Simulation summary

Compound, Symmetry, Case, Method, Remark, Result
Cs2FCl, #127, -, SevenNet-l3i5 (machine-learned potential), -, energy of formation -2.25 eV/atom
WSSe, #164, "2D form, number of layers: 4", r2SCAN+D3(BJ), -, electron affinity 3.58 eV
FePd2Ni4, #12, "(100) surface plane, film thickness 4.2 Å", r²SCAN, -, net moment 1.05 μB/atom
NiMn, #166, "(10-10) surface plane, film thickness 7.7 Å", r²SCAN, doubtful, density of states within about 0.2 eV of the Fermi level 1.687 states/eV per atom
In4Ga3P6As, #8, "substitutional Se on the P site (Se_P) (site 5 of 6), 1 of 12 replaced", MACE-MPA-0 (machine-learned potential), -, substitution energy -0.24 eV
Pb2HfZrO6, #44, -, MACE-MPA-0 (machine-learned potential), doubtful: the cell and its end members may not have kept one structure, energy of mixing from PbZrO3 and PbHfO3 in the Amm2 structure 1.094 meV/atom
SrSnN2, #129, "(100) surface plane, film thickness 8.0 Å", PBE, -, surface energy 0.78 J/m2
TaMoSe4, P-6m2, "neutral Se vacancy (next to 3 Ta), 24-atom cell, from the pure elements", r2SCAN+D3(BJ), -, defect formation energy 3.03 eV
Sc3AlN4, P4/mmm, "neutral Sc vacancy (site 2 of 2), 32-atom cell", WC, -, calculated widest gap near the Fermi level 0.542 eV; calculated gap between filled and empty levels 0.000 eV
NaFeO2, #12, "substitutional Pb on the Na site (Pb_Na), 1 of 8 replaced", PBE, doubtful, net spin moment of the cell 0.402 μB; largest spin moment on one atom 3.802 μB
Ti4Ni4SiGe3, #215, -, PBEsol, -, transverse speed of sound in a polycrystal 3.799 km/s; elastic Debye temperature 516.5 K
calcite-type GaBO3, #167, "neutral Ga vacancy (V_Ga), supercell of 40 atoms", r²SCAN, -, mean outward shift of the defect site's first shell of neighbours 0.121 Å; largest shift of a host atom 0.132 Å